{"compound": "tetragonal AgInI4", "space_group": "I-4, No. 82", "system": "at 3 GPa", "method": "DFT (r2SCAN)", "cell volume per atom [Å³/atom]": 36}
{"compound": "orthorhombic Zr3NiO", "space_group": "Cmcm, No. 63", "method": "MS-B86bl", "cell volume per atom [Å³/atom]": 16}
{"compound": "trigonal In4NP2Bi", "space_group": "P3m1, No. 156", "method": "TM", "formation enthalpy [eV atom⁻¹]": 0.1}
{"compound": "orthorhombic Ag2GeTe3", "space_group": "Imm2, No. 44", "method": "DFT (PBEsol)", "Debye temperature (elastic) [K]": 160.9}
{"compound": "trigonal K3Ta2PO9", "space_group": "P-3m1, No. 164", "method": "DFT (r2SCAN)", "cell volume per atom [Å³/atom]": 11}
{"compound": "tetragonal Ca2MgCrO6", "space_group": "I4/m, No. 87", "method": "DFT-LDA", "remark": "doubtful", "directionally averaged hole effective mass (harmonic mean) [mₑ]": 2.263}
{"compound": "tetragonal CdZnGe2Bi4", "space_group": "I-4, No. 82", "system": "-1.5% biaxial strain in the (001) plane", "method": "rMS-RPBEl", "computed band gap [eV]": 0.0}
{"compound": "orthorhombic ZnCd2STe2", "space_group": "C222, No. 21", "method": "DFT-LDA", "formation enthalpy [eV atom⁻¹]": -0.4}
{"compound": "rhombohedral RbCO3", "space_group": "R-3c, No. 167", "system": "on the lattice of CsCO3", "method": "TM", "remark": "doubtful: the average over energy may be far from the value at the Fermi level itself, and can even change the other way", "N(E) within ~0.2 eV of EF [states/eV per atom]": 1.113}
{"compound": "tetragonal RbAgS", "space_group": "P4/nmm, No. 129", "method": "DFT (PBEsol)", "remark": "doubtful", "εs": 15}
{"compound": "monoclinic Ca2HfZrSbP3", "space_group": "Pm, No. 6", "system": "+0.5% biaxial strain in the (001) plane", "method": "HSE03+SOC", "N(E) within ~0.2 eV of EF [states/eV per atom]": 0.119, "E_strain [meV atom⁻¹]": 0.494, "mean in-plane stress σ∥ (positive = tensile) [GPa]": 0.705}
{"compound": "orthorhombic RhPdAg4", "space_group": "Pmmm, No. 47", "method": "optB86b-vdW", "remark": "doubtful: it includes the strain energy of another functional's geometry", "formation enthalpy [eV atom⁻¹]": 0.1}